rev-vdW-DF2 gives F* on Si-terminated NbSi₂(10-12) pre-covered with 13.7 Si nm⁻² (A = 1.53 nm²) (remark: the surface itself rearranges; the layer has a lower arrangement that the search missed) a shortest bond from adsorbate F to surface Si of 1.63 Å.
rev-vdW-DF2 gives F* on Si-terminated tetragonal MoSi₂(112) pre-covered with 16.9 F nm⁻² (A = 1.24 nm²) (remark: the surface itself rearranges; the layer has a lower arrangement that the search missed; may include a further rebuilding of the surface) a shortest bond from adsorbate F to surface Si of 1.59 Å.